Computed values

1. BHOC(CH3)(CHC(CH3)(O))(a) → BOC(CH3)(CHC(CH3)(O))(a) + H(a) on rhodium(211): harmonic transition-state theory on optB88-vdW//rev-vdW-DF2 (remark: the same calculation in rev-vdW-DF2 missed its lab check on barriers) log10 of the backward rate constant in s⁻¹ (300 °C, per site at unit coverages) 6.4
2. surface step IrCl(CO)3* + Zn* → Ir(CO)3* + ZnCl* on the (111) face of iridium: harmonic transition-state theory on optB88-vdW//rev-vdW-DF2 (remark: the same calculation in rev-vdW-DF2 missed its lab check on barriers) log10 of the backward rate constant in s⁻¹ (300 °C, per site at unit coverages) 7.9
3. the reaction SiH3I* → SiH3* + I* on Mo(321): harmonic transition-state theory on RPBE//rev-vdW-DF2 (remark: it probably has a faster way to split; no saddle, as the path falls straight to the products; a reactant or product has no intact minimum) log10 of the backward rate constant in s⁻¹ (300 °C, per site at unit coverages) -6.3
4. iodine transfer from adsorbed MoOI2 to the Si-terminated (10-11) surface of hexagonal MoSi2 to form adsorbed MoOI: harmonic transition-state theory on RPBE//rev-vdW-DF2 (remark: the surface itself rearranges; the barrier may be too low, as DFT didn't follow the whole path) log10 of the backward rate constant in s⁻¹ (300 °C, per site at unit coverages) 8.1
5. *Mo(NH2)Cl → *MoCl + *NH2 on β-Mo2N(001) (Mo/N-terminated): harmonic transition-state theory on r²SCAN+rVV10//rev-vdW-DF2 (remark: the same calculation in rev-vdW-DF2 missed its lab check on barriers) log10 of the backward rate constant in s⁻¹ (300 °C, per site at unit coverages) 9.1
6. loss of one H atom from adsorbed SiH(CH3)3 to the W(110) surface, leaving Si(CH3)3* and H*: harmonic transition-state theory on optB88-vdW//rev-vdW-DF2 (remark: the same calculation in rev-vdW-DF2 missed its lab check on barriers; it probably has a faster way to split; no saddle was found on the path; a reactant or product has no intact minimum) log10 of the backward rate constant in s⁻¹ (300 °C, per site at unit coverages) 7.4
7. cleavage of one H atom from adsorbed CH3CNCH3 to form CH3NCCH2* and H* on the Sc/Si termination of ScSi(010) (axes chosen so that c < a < b): harmonic transition-state theory on rev-vdW-DF2 (remark: this method missed its lab check on barriers) log10 of the backward rate constant in s⁻¹ (300 °C, per site at unit coverages) 3.8
8. surface reaction H2O* + I* → HI* + OH* on the Si-terminated TaSi2(10-12) surface: harmonic transition-state theory on r²SCAN+rVV10//rev-vdW-DF2 (remark: the same calculation in rev-vdW-DF2 missed its lab check on barriers) log10 of the backward rate constant in s⁻¹ (300 °C, per site at unit coverages) 10.5